## ordered Cd0.8Zn0.2S0.8Te0.2 in Cm, neutral V_Cd (site 2 of 4), 30-atom supercell, elemental reference states
HSE06 results
remark: doubtful: it includes the strain energy of another functional's geometry
defect formation energy: 2.1 eV

## CaGe2P2 in R-3m, neutral Ge_i, 35-atom supercell, elemental reference states
r2SCAN+rVV10 results
defect formation energy: 3.6 eV

## Fe4CoNi11 in C2/m, neutral V_Fe (next to 1 Co and 11 Ni), 48-atom supercell, elemental reference states
r2SCAN results
defect formation energy: 2.1 eV

## LaAg5Zn7 in C2, neutral V_Ag (site 1 of 3), 26-atom supercell, elemental reference states
PBEsol results
defect formation energy: 0.6 eV

## Mg2FeTaO6 in R3, neutral Ta_Fe, 40-atom supercell, elemental reference states
r2SCAN+rVV10 results
remark: not the ground state
defect formation energy: -3.2 eV

## ordered CdS0.4Se0.6 in I-4m2, neutral V_S, 30-atom supercell, elemental reference states
PBEsol results
defect formation energy: 2.8 eV

## YPtSi2 in P2_1/m, neutral V_Si (4-fold site), 32-atom supercell, elemental reference states
HSE06 results
remark: doubtful: it includes the strain energy of another functional's geometry
defect formation energy: 1.6 eV

## CuZrBr6 in C2, neutral V_Zr, 32-atom supercell, elemental reference states
rVV10 results
defect formation energy: 8.6 eV

## Zr2TiIn in P4/mmm, neutral In vacancy, 32-atom cell, from the pure elements
SevenNet-0 (machine-learned potential) results
defect formation energy: 2.7 eV

## SrPb2F6 in Immm, neutral F vacancy (10-fold site), 36-atom cell, from the pure elements
r2SCAN results
defect formation energy: 5.8 eV

## TiNb2Zn6 in P6/mmm, neutral Ti_Nb, 27-atom supercell, elemental reference states
r2SCAN results
defect formation energy: -0.5 eV

## ordered Mg0.125Cd0.5Zn0.375S in Cm, neutral Zn_Cd (site 3 of 4), 32-atom supercell, elemental reference states
PET-OMat-S+D3(BJ) (machine-learned potential) results
defect formation energy: -0.4 eV

## TiTa2VC3 in R3m, neutral Ta_i, 28-atom supercell, elemental reference states
MS-PBEl results
remark: doubtful: it includes the strain energy of another functional's geometry
defect formation energy: 5.4 eV

## Hf3NbC4 in Cmmm, neutral V_Hf (site 1 of 2), 32-atom supercell, elemental reference states
PBEsol results
remark: doubtful: the cell's symmetry or starting geometry may have kept it from a lower structure
defect formation energy: 8.0 eV

## Ba2La4As3N2 in I4/mmm, neutral V_N, 33-atom supercell, elemental reference states
PBEsol results
defect formation energy: 2.7 eV

## SrCa6Mg2 in P4/mmm, neutral V_Ca (site 2 of 3), 36-atom supercell, elemental reference states
r2SCAN+SOC results
remark: doubtful: it includes the strain energy of another functional's geometry
defect formation energy: 1.1 eV

## Al6N5P in P31m, neutral V_N (site 2 of 2), 36-atom supercell, elemental reference states
r2SCAN+D4 results
remark: doubtful: it includes the strain energy of another functional's geometry
defect formation energy: 5.9 eV

## WMoCrC3 in P3m1, neutral V_Mo, 24-atom supercell, elemental reference states
PBEsol results
defect formation energy: 6.1 eV

## NbPdGe in P-62m, neutral Ge-on-Pd antisite, 27-atom cell, from the pure elements
r2SCAN results
defect formation energy: 1.5 eV

## Zr3NiCu2Al3 in P31m, neutral Cu_i, 27-atom supercell, elemental reference states
HSE06 results
remark: doubtful: it includes the strain energy of another functional's geometry
defect formation energy: 2.7 eV

## SrCo2Ga3 in Cmcm, neutral Co_i, 24-atom supercell, elemental reference states
HSE06 results
remark: doubtful: it includes the strain energy of another functional's geometry
defect formation energy: -2.2 eV

## PtPd2Cu9 in P4/mmm, neutral V_Cu (site 1 of 4), 48-atom supercell, elemental reference states
r2SCAN results
defect formation energy: 1.4 eV

## Mg2PbMnO6 in R3, neutral V_Mg (site 2 of 2), 40-atom supercell, elemental reference states
HSE06 results
remark: doubtful: it includes the strain energy of another functional's geometry
defect formation energy: 9.7 eV

## Cd5B3O9F in Cm, neutral V_Cd (next to 2 F and 4 O), 36-atom supercell, elemental reference states
r2SCAN+D4 results
remark: doubtful: it includes the strain energy of another functional's geometry
defect formation energy: 5.7 eV

## PdCuTe4 in P2/m, neutral V_Pd, 24-atom supercell, elemental reference states
PBEsol results
defect formation energy: 1.7 eV

## CaLa2Cu4Si4 in Immm, neutral V_Si (3-fold site), 33-atom supercell, elemental reference states
r2SCAN results
defect formation energy: 2.3 eV

## In2GaP2As in P-3m1, neutral V_In, 24-atom supercell, elemental reference states
mBEEF results
remark: doubtful: it includes the strain energy of another functional's geometry
defect formation energy: 1.3 eV

## Ba2Pd4AuSn3 in P-4m2, neutral Sn vacancy (4-fold site), 40-atom cell, from the pure elements
PET-MAD-S 1.6 (machine-learned potential) results
defect formation energy: 1.5 eV

## PdAu7Ag4 in P-1, neutral V_Ag (next to 3 Ag and 9 Au), 24-atom supercell, elemental reference states
SOGGA results
remark: doubtful: it includes the strain energy of another functional's geometry
defect formation energy: 1.3 eV

## Cr5Te6Se2 in C2/m, neutral Se vacancy, 26-atom cell, from the pure elements
PBEsol results
defect formation energy: 2.6 eV

## CdHg5Te6 in P3m1, neutral V_Te (site 4 of 6), 36-atom supercell, elemental reference states
r2SCAN+D3(BJ)-ATM+SOC results
remark: doubtful: it includes the strain energy of another functional's geometry
defect formation energy: 1.7 eV

## Ca3Cu4 in R-3, neutral N_i, 28-site supercell, μ_Cu at the Cu-rich limit
PET-OMat-S (machine-learned potential) results
defect formation energy: -0.6 eV